## 4e15 cm-3 doped 3C-B₂AsP of thickness 20 µm
GGA-PBEsol results
energy above the binaries: 15.0 meV per atom

## 0.96-µm-thick Al₃GaSb₄ layer doped at 1 × 10¹⁵ cm⁻³
GGA-PBEsol results
energy above the binaries: 3.1 meV per atom

## WZ-AlGa₃N₄ layer (thickness d = 20 µm, doping N = 4 × 10¹⁵ cm⁻³)
GGA-PBEsol results
energy above the binaries: 4.1 meV per atom

## AlIn₃Sb₄ at a strain of −2%
GGA-PBEsol results
energy above the binaries: 4.7 meV per atom

## 1.4 um Al₃InAs₃Sb (dopant conc. 3E+16 cm-3)
GGA-PBEsol results
energy above the binaries: 70.0 meV per atom

## 5e15 cm-3 doped 3C-SiC of thickness 10 µm
GGA-PBEsol results
energy above the binaries: 0.0 meV per atom

## GaIn3As4 at −2% strain
GGA-PBEsol results
energy above the binaries: 13.2 meV per atom

## Ga₃InAs₄ at a strain of +0.8%
GGA-PBEsol results
energy above the binaries: 17.3 meV per atom

## In4As2PSb at +0.6% strain
GGA-PBEsol results
energy above the binaries: 27.5 meV per atom

## 0.5-µm-thick AlGa₂InAs₄ layer doped at 1 × 10¹⁵ cm⁻³
GGA-PBEsol results
energy above the binaries: 16.7 meV per atom

## 1-µm-thick Al₂In₂As₃Sb layer doped at 1 × 10¹⁵ cm⁻³
GGA-PBEsol results
energy above the binaries: 56.6 meV per atom

## 1.55 µm of AlGaAs2, doped to 1e15 cm⁻³
GGA-PBEsol results
energy above the binaries: 4.4 meV per atom

## 10 µm of 3C-SiC, doped to 4e16 cm⁻³
GGA-PBEsol results
energy above the binaries: 0.0 meV per atom

## 1.15-µm-thick Al₃GaAs₃P layer doped at 1 × 10¹⁵ cm⁻³
GGA-PBEsol results
energy above the binaries: 11.5 meV per atom

## 6 µm of 2H-GaN, doped to 1e16 cm⁻³
GGA-PBEsol results
energy above the binaries: 0.0 meV per atom

## WZ-Al₂GaInN₄ layer (thickness d = 16 µm, doping N = 2 × 10¹⁵ cm⁻³)
GGA-PBEsol results
energy above the binaries: 67.5 meV per atom

## 10 µm of 3C-AlGaN2, doped to 1e16 cm⁻³
GGA-PBEsol results
energy above the binaries: 16.0 meV per atom

## 4H-BP with a thickness of 9 µm and a doping density of 2 × 10^15 cm^-3
GGA-PBEsol results
energy above the binaries: 2.0 meV per atom

## 0.65-µm-thick GeSi layer doped at 1 × 10¹⁵ cm⁻³
GGA-PBEsol results
energy above the binaries: 14.4 meV per atom

## 6e15 cm-3 doped 3C-BN of thickness 20 µm
GGA-PBEsol results
energy above the binaries: 0.0 meV per atom

## 0.5-µm-thick AlIn₃As₄ layer doped at 1 × 10¹⁵ cm⁻³
GGA-PBEsol results
energy above the binaries: 7.7 meV per atom

## 20-micrometer layer of the 2H polytype of AlGaN₂ with 1.8 × 10¹⁶ dopant atoms/cm³
GGA-PBEsol results
energy above the binaries: 7.9 meV per atom

## InAs at +1.25% strain
GGA-PBEsol results
energy above the binaries: 0.0 meV per atom

## In₂AsP at a strain of +2%
GGA-PBEsol results
energy above the binaries: 5.9 meV per atom